r2SCAN+rVV10 run on clean (010) face of orthorhombic NiSi (Pnma, shortest axis b), Al atom (bonded to O and 2 C, and to 2 Ni of the surface) of intact adsorbed AlMe2(OiPr), 0.44 nm⁻² coverage (remark: the thin slab distorts; the surface is metastable, as it has a lower form; at best metastable, as a reacted form is lower) finished: bond length Al-O = 1.90 Å, shortest bond length Al-C = 1.95 Å, longest bond length Al-C = 2.02 Å, shortest bond length Al-Ni (to the surface) = 2.40 Å, longest bond length Al-Ni (to the surface) = 2.60 Å, height above the adsorbate-free surface's top heavy atom = 2.0 Å